Simulation summary

Crystal; Symmetry; System; Method; Remark; Result
4H-SiC; P63mc; B on C's site next to S on C's site, 4H polytype, charge 0, spin 1/2, on the hexagonal site of C and the quasi-cubic site of C, about C1 symmetry, nucleus: C with 4 Si at 1.84 to 1.90 Å, 1.84 Å from the atom with the most spin; PBEsol on HSE06 geometries; "probably depends on the cell's size; rough, as it's sensitive to the k-mesh"; "isotropic ¹³C hyperfine coupling a 27.4 MHz; axial ¹³C hyperfine coupling b (A∥ = a + 2b) 1.23 MHz"
C; Fd-3m; Mg on C's site next to interstitial H, charge +1, spin 1, about C3v symmetry, nucleus: C with 4 C at 1.50 to 1.55 Å, 2.34 Å from the atom with the most spin, mean of 3 alike; r²SCAN on HSE06 geometries; in a test radical the isotropic part was over 25% off the all-electron value; "isotropic ¹³C hyperfine coupling a 8.35 MHz; axial ¹³C hyperfine coupling b (A∥ = a + 2b) 1.88 MHz"
m-ZrO2; -; Al–C defect pair (Al_{Zr}–C_{O}), charge 0, spin 1/2, on the O site with 3 Zr at a mean 2.09 Å, about C1 symmetry, nucleus: C with 1 O at 1.45 Å, 1 Al at 1.95 Å and 2 Zr at 2.22 to 2.78 Å, part of the defect and with the most spin; r²SCAN on HSE06 geometries; "this charge is never the stable one; in a test radical the isotropic part was over 25% off the all-electron value"; "isotropic ¹³C hyperfine coupling a 151 MHz; axial ¹³C hyperfine coupling b (A∥ = a + 2b) 67.5 MHz"
HfO2; Pca21; C–F defect pair (C_{O}–F_{O}), charge 0, spin 1/2, on the O site with 3 Hf at a mean 2.10 Å and the O site with 4 Hf at a mean 2.18 Å, about C1 symmetry, nucleus: C with 4 Hf at 2.14 to 2.23 Å, part of the defect and with the most spin; r²SCAN on HSE06 geometries; "this charge is never the stable one; the electron may be partly the host's own; in a test radical the isotropic part was over 25% off the all-electron value"; "isotropic ¹³C hyperfine coupling a 81.3 MHz; axial ¹³C hyperfine coupling b (A∥ = a + 2b) 60.2 MHz"
α-Al2O3; R-3c; C on Al's site next to F on O's site, charge +1, spin 1/2, about C1 symmetry, nucleus: C with 3 O at 1.39 to 1.40 Å, part of the defect and with the most spin; HSE06; -; "isotropic ¹³C hyperfine coupling a 386 MHz; axial ¹³C hyperfine coupling b (A∥ = a + 2b) 80.1 MHz; net spin on the atom (in its Voronoi cell) 0.676 electrons; net s spin on the atom (in its PAW sphere) 0.063 electrons; net p spin on the atom (in its PAW sphere) 0.398 electrons"
HfZrO4; Pc; C on O's site next to Sc on Hf's site, polar orthorhombic phase, Hf and Zr in alternate (001) planes, charge +2, spin 1/2, on the O site with 1 Hf and 2 Zr at a mean 2.11 Å, about C1 symmetry, nucleus: C with 2 O at 1.36 to 1.41 Å, 1 Zr at 2.22 Å, 1 Sc at 2.26 Å and 1 Hf at 2.66 Å, part of the defect and with the most spin; PBEsol on HSE06 geometries; -; "isotropic ¹³C hyperfine coupling a 44.5 MHz; axial ¹³C hyperfine coupling b (A∥ = a + 2b) 52.5 MHz; net spin on the atom (in its Voronoi cell) 0.479 electrons"